trigonal NbWAlC (space group P-3m1), neutral Al antisite on the C site (Al_C) (next to 6 W), 32-atom cell by PBEsol -> density of states N(E) averaged over approximately EF ± 0.4 eV 0.391 states/eV per atom
trigonal KCdSbCl6 (space group P312), neutral native Sb interstitial (Sb_i), 27-atom cell by PBEsol -> net spin magnetisation per cell 1 μB, maximum local spin moment 0.234 μB
orthorhombic Ru5NiIr5Co (space group Imm2) by r2SCAN -> crystal density 16.29 g cm⁻³, average nearest-neighbor distance ⟨dNN⟩ 2.634 Å, a-axis lattice constant 3.777 Å, lattice parameter b 11.22 Å, lattice parameter c 7.618 Å, mean separation ⟨d⟩ between iridium and its 12 closest neighbors 2.672 Å
monoclinic Ba4SbBr5 (space group C2/m), (010) slab, 4.9 Å film by r2SCAN -> VBM depth below vacuum 3.91 eV
trigonal IrGe4 (space group P3121), Au substituting for Ir (Au_Ir), 1 in 6 by r2SCAN -> substitution energy 1.90 eV
hexagonal copper(III) fluoride (space group P6322), Cd substituting for Cu (Cd_Cu), 1 in 6 by r2SCAN (remark: doubtful) -> a-axis lattice constant 4.777 Å, lattice parameter c 4.505 Å, average distance from the impurity site to the 6 nearest atoms 2.103 Å, volume change per atom 4.912 %
cubic trinickel silicide (space group Pm-3m), Cu substituting for Ni (Cu_Ni), 1 in 24 by r²SCAN+rVV10 -> density of states N(E) averaged over approximately EF ± 0.4 eV 0.521 states/eV per atom
tetragonal MnFe2Co3 (space group P4/mmm) by HSE06 -> density of states N(E) averaged over approximately EF ± 0.2 eV 0.179 states/eV per atom, DOS spin polarization near EF 1.95 %, maximum local spin moment 3.590 μB
PtCu2Al (space group C2/m), (010) surface, 8.3 Å film by r²SCAN+D3(BJ)-ATM -> calculated band-gap energy 0.00 eV
orthorhombic Nb5B2As (space group Fmmm), neutral native B interstitial (B_i), 32-atom cell by BEEF-vdW -> density of states N(E) averaged over approximately EF ± 0.4 eV 0.363 states/eV per atom
tetragonal Ir5Co4 (space group I4/mmm), (110) slab, 11.0 Å film by r²SCAN+rVV10 (remark: not the ground state) -> work function φ 5.00 eV
monoclinic Y2CrMoCSi2 (space group Cm), Mn substituting for Cr (Mn_Cr), 1 in 4 by r2SCAN -> density of states N(E) averaged over approximately EF ± 0.4 eV 0.395 states/eV per atom, DOS spin polarization near EF 6.78 %, net spin magnetisation per cell 3.757 μB, maximum local spin moment 2.316 μB
rhombohedral Sr2Rh3Sn (space group R-3m), Ca substituting for Sr (Ca_Sr), 1 in 8 by r2SCAN -> density of states N(E) averaged over approximately EF ± 0.4 eV 0.581 states/eV per atom
CaPd4In2, (100)-oriented film, about 8 Å thick (on the ordered crystal's own axes), with Ga for the outermost In by HSE06 (remark: doubtful) -> density of states N(E) averaged over approximately EF ± 0.2 eV 0.379 states/eV per atom
Ca2Pt3Zn (space group R-3m), neutral H interstitial, 24-atom cell, from the pure elements by optB88-vdW (remark: doubtful: it includes the strain energy of another functional's geometry) -> E_form 0.30 eV
Pt4NaNi11 (space group P4/mmm), middle pair by PBEsol -> density of states N(E) averaged over approximately EF ± 0.4 eV 1.403 states/eV per atom, DOS spin polarization near EF -51.54 %, net spin magnetisation per cell 17.25 μB, maximum local spin moment 0.806 μB, E_int of the pair (< 0 for attraction) -0.223 eV